Calculated properties

compound & space group & case & method & remark & result \\
\hline
ZnInGaO4 & R3m & Fe on Ga's site, ordered model, charge +1, 4 unpaired electrons & r²SCAN & - & displacement of Fe from the lattice site 0.01 Å \\
gas-phase dissociative attachment (e + SiF(NH₂)₂ → NH₂⁻ + SiF(NH₂)) & - & - & ωB97M-V//ωB97X-D3(BJ) & not checked against measurements & thermochemical threshold energy at 0 K 1.67 eV \\